Simulation summary

methylated a-SiO$_{2}$ (SiOCH model) with 2.8 Si-CH$_{3}$ and 1.4 OH per nm², reaction [C4H12NSi]* + Ru(cymene)(chd) → [C4H12NSi]Ru(cymene)* + chd (Ru(cymene)(chd) = (1,3-cyclohexadiene)(p-cymene)ruthenium) at a full inhibitor layer of bis(dimethylamino)dimethylsilane (bound by SiMe2(NMe2)2 + H* → SiC4H12N* + C2H7N; 0.7 per nm²), at a gas pressure of 10 Pa, in a 1.45 nm² simulation cell / transition-state theory on rev-vdW-DF2//r2SCAN+rVV10 (remark: not checked against measurements; from a constrained structure, not a true saddle; one patch of a glass that a learned potential made; the products lie above the transition state; the slab may have a lower form; the top may be a constrained point on the way into the layer; with estimated vibrations) / log10 of the forward rate constant from the adsorbed state (s⁻¹) at 250 °C: -10.5